Simulation summary

## monoclinic PbSn2GeTe4 (Cm), pair: Pb Sn
PET-MAD, in a cluster expansion on structures that the potential relaxed and DFT didn't results
disordering temperature by a learned potential's cluster expansion: 60 K
temperature of full disorder by a learned potential's cluster expansion: 410 K
share of antisites at 1000 K by a learned potential's cluster expansion: 64 %
ordering energy by a learned potential's cluster expansion: 1 meV per atom

## Zr8Re (R-3)
PET-MAD, in a cluster expansion on structures that the potential relaxed and DFT didn't results
disordering temperature by a learned potential's cluster expansion: 770 K
temperature of full disorder by a learned potential's cluster expansion: 820 K
share of antisites at 1000 K by a learned potential's cluster expansion: 88.8 %
ordering energy by a learned potential's cluster expansion: 50 meV per atom

## BeAlSiO3N (P21/m), pair: Al Be
PET-MAD, in a cluster expansion on structures that the potential relaxed and DFT didn't results
disordering temperature by a learned potential's cluster expansion: 2660 K
share of antisites at 1000 K by a learned potential's cluster expansion: 0.8 %
ordering energy by a learned potential's cluster expansion: 55 meV per atom